When one impact of a neutral 50 eV Ar atom on clean Si(100) (p(2×2), buckled dimers) (incident along the normal, on a line that passes 1.79 Å from Si at the top and 0.84 Å from Si 1.4 Å below the top, slab at 0 K, at the moment of the greatest force on the projectile) is calculated with r2SCAN molecular dynamics (remark: one trajectory, not a mean), the force on the projectile is 40.7 eV/Å, the distance from the projectile to the nearest Si atom is 1.51 Å, the depth of the projectile (below the host's highest atom, negative above it) is 0.54 Å and the kinetic energy of the projectile is 28.01 eV.

When one impact of a neutral 8 eV He atom on clean W(100) surface (incident along the normal, on a line that passes 0.19 Å from W 1.5 Å below the top and 0.21 Å from W 4.7 Å below the top, slab at 0 K, at the moment of the greatest force on the projectile) is calculated with r2SCAN molecular dynamics (remark: one trajectory, not a mean), the force on the projectile is 19.2 eV/Å, the distance from the projectile to the nearest W atom is 1.34 Å, the depth of the projectile (below the host's highest atom, negative above it) is 0.22 Å and the kinetic energy of the projectile is 0.55 eV.